Compound & Symmetry & Theory & Result \\
\hline
monoclinic C8H7FO2 & P21/c & DFT-HSE06 & calculated bandgap 3.44 eV \\
olivine Fe2GeS4 & - & DFT-r2SCAN & Fe 3d electron count per atom (filled states) 6.4; VBM-referenced center of mass of the occupied Fe 3d partial DOS -3.15 eV; Ge 4s electron count per atom (filled states) 1.2; VBM-referenced center of mass of the occupied Ge 4s partial DOS -10.93 eV; Ge 4p electron count per atom (filled states) 2.2; S 3p electron count per atom (filled states) 4.8 \\
monoclinic C6H16N2O6P2Pb & C2/c & r2SCAN+rVV10 shifted to the HSE06 gap & optical absorption edge at 1 μm⁻¹ (direct transitions only) 5.45 eV; calculated absorption onset relative to the band gap 0.33 eV; optical absorption edge at 10 μm⁻¹ (direct transitions only) 5.83 eV; α_dir(589 nm) 0.00 per μm; η_max of an ideal 0.5 μm thick solar cell (direct transitions only) 0.0 % \\
rhombohedral Pd2CuSi4 & R-3m & DFT-r2SCAN & Pd 4d PDOS at E_F (states/eV/Pd atom) 0.17; Cu 3d PDOS at E_F (states/eV/Cu atom) 0.11; Si 3p PDOS at E_F (states/eV/Si atom) 0.33 \\